| Crystal | Symmetry | Case | Theory | Remark | Result |
|---|---|---|---|---|---|
| clean Ru(0001) | - | reaction Hf(NMe2)4 → C8H23HfN4* + H* (by C-H scission; Hf(NMe2)4 = tetrakis(dimethylamido)hafnium) at a full inhibitor layer of benzenethiol (bound by PhSH → C6H5* + S* + ½ H2; 1.9 per nm²), surface cell area 1.57 nm², p = 10 Pa | transition-state theory on optB88-vdW//r2SCAN+rVV10 | not checked against measurements; the inhibitors move aside, over an unknown barrier; with estimated vibrations | Arrhenius E$_a$ of the reaction from the adsorbed state at 250 °C 0.78 eV; log10[k(250 °C)/s⁻¹] for the adsorbed precursor state reacting 1.1; log10 of the backward rate constant (s⁻¹) at 250 °C 6.9; log10 of the fraction of impinging molecules that react at 250 °C -9.3 |
| SiBrCH$_3$* on Si-terminated TiSi(210) (cell axes b < c < a) | - | - | rev-vdW-DF2 | - | shortest Si_ads–Si_surf distance 2.45 Å; shortest interfacial Si–Ti bond, adsorbate Si to surface Ti 2.47 Å; shortest interfacial Br–Ti bond, adsorbate Br to surface Ti 2.65 Å; C–H bond distance in the adsorbate 1.10 Å; C–Si bond distance in the adsorbate 1.89 Å; Si–Br bond distance in the adsorbate 2.47 Å |
| amorphous In-Ga-Zn oxide (In:Ga:Zn = 2:1:2) | - | O atom (bonded to 2 In and 2 Zn; 2.94 Å from the defect) at an O vacancy holding one H (charge -1; as H on metal; the missing O was bonded to 3 In and 1 Ga; nearest metals Ga at 1.6 Å, In at 2.2 Å, In at 2.4 Å, In at 2.5 Å and Ga at 3.4 Å) | DFT (r2SCAN) | not checked against measurements; a learned potential made the glass; the structure isn't a minimum in HSE06; it may ionize in a larger cell; metals trap two of the electrons, and in HSE06 such forms are almost never as stable as charge +1; without the cell's charged background, about 0.2 eV higher per unit of positive charge; with the core hole its sign may differ | initial-state chemical shift of the O 1s binding energy from its mean in the defect-free film 0.16 eV; initial-state oxygen 1s core-electron binding energy minus that of the same atom without the defect 0.00 eV |
| α-cristobalite SiO$_2$(101) with single silanols (one OH per surface Si) at 4.9 per nm² | - | reaction O-H* + Ru(EtCp)(dmpd) → O-Ru(dmpd)* + EtCpH (first ligand exchange; dmpd = 2,4-dimethylpentadienyl), 1.63 nm² surface cell | transition-state theory on r2SCAN+rVV10 | this method missed its lab check on barriers; the products lie above the transition state | log10 of the rate constant in s⁻¹ from the adsorbed state at 100 °C -10.5; log10 of the rate constant in s⁻¹ from the adsorbed state at 200 °C -5.6; log10 of the rate constant in s⁻¹ from the adsorbed state at 300 °C -2.4; log10 of the rate constant in s⁻¹ from the adsorbed state at 400 °C -0.2 |
| gas-phase dissociative ionization e⁻ + AsH2Ph → AsHPh⁺ + H + 2 e⁻ | - | - | r2SCAN-D4//ωB97X-D3(BJ) | not checked against measurements | thermochemical threshold at 0 K 10.50 eV |
| the first transition state in the aqueous oxidation of the Si-Si bond of SiH(SiH3)2-SiH3 (a cluster model of silicon) by H2O2 with NH3 | - | 3 further explicit waters, etchant at 1 mol/L, its parts already together, multistep oxidation; at this point: Si-O forms | ωB97M-V/SMD//B3LYP-D4 | - | Si–Si(leaving group) Wiberg bond index 0.97; intrinsic atomic orbital (IAO) charge on the Si center -0.01 e; IAO atomic charge on the departing Si atom 0.46 e |
| isolated neutral Sb–La atom pair | - | most stable electronic state found, E = 0 for the dissociated atoms | scalar-relativistic MP2 | not checked against measurements | interatomic potential energy U(r) at r = 1.8 Å 15.78 eV; interatomic potential energy U(r) at r = 2 Å 5.729 eV; interatomic potential energy U(r) at r = 2.2 Å 0.565 eV; interatomic potential energy U(r) at r = 2.4 Å -1.960 eV; interatomic potential energy U(r) at r = 2.6 Å -2.931 eV |
| dimerized Si(100)-(2×1) surface saturated with one Cl atom per dimer atom | - | reaction MoO2Cl2 → MoOCl* + O* + Cl* (in which further bonds part too, opening one of the surface's Si-Si bonds, with one of its O inserted into a bond of the surface), 1.18 nm² supercell | r2SCAN+rVV10 | other bonds change too | Mo-Si distance in the product between the atoms that were meant to bond 3.16 Å; Cl-Si distance of the bond formed in the reaction, in the product geometry 2.24 Å |
| gaseous FCN | - | name: cyanogen fluoride | CCSD(T)//ωB97X-D3(BJ) | not checked against measurements | negative-ion vertical detachment energy 2.19 eV |
| the gas-phase reaction [BH2(NEtMe)]2 → 2 BH2(NEtMe) | - | - | ωB97M(2)//PBE0-D3(BJ) | not checked against measurements | dissociation enthalpy at 298 K 84.3 kJ mol⁻¹ |
| ordered Hf$_{0.5}$Zr$_{0.5}$O$_2$ | Pc, #7 | vacant O site next to a substitutional Al impurity at the Zr site (VO–AlZr), ferroelectric orthorhombic phase with alternating (001) planes of Hf and Zr, q = +1, at the O site neighboring 2 Zr at 2.04–2.16 Å and 1 Hf at 2.13 Å | DFT (r2SCAN) | - | Bader effective charge of an individual O atom at a distance of 1.8 Å from the defect center -1.44 e; Bader effective charge of an individual O atom at a distance of 2.2 Å from the defect center -1.42 e; Bader effective charge of an individual O atom at a distance of 2.4 Å from the defect center -1.44 e; Bader effective charge of an individual O atom at a distance of 2.6 Å from the defect center -1.43 e; Bader effective charge of an individual O atom at a distance of 2.7 Å from the defect center -1.29 e; Bader effective charge of an individual O atom at a distance of 2.8 Å from the defect center -1.32 e |
| InGaZnO$_4$ with an amorphous structure | - | Zn atom (bonded to 4 O; 3.72 Å from the defect) at interstitial H (charge -1; as a hydroxyl; nearest metals Zn at 2.4 Å, Ga at 2.5 Å, Ga at 2.5 Å, In at 2.7 Å and Zn at 3.2 Å) | DFT (r2SCAN) | not checked against measurements; a learned potential made the glass; metals trap two of the electrons, and in HSE06 such forms are almost never as stable as charge +1; includes a lasting rearrangement of the glass; without the cell's charged background, about 0.2 eV higher per unit of positive charge; with the core hole its sign may differ | initial-state chemical shift of the Zn 1s binding energy from its mean in the defect-free film -0.64 eV; initial-state zinc 1s core-electron binding energy minus that of the same atom without the defect -0.43 eV |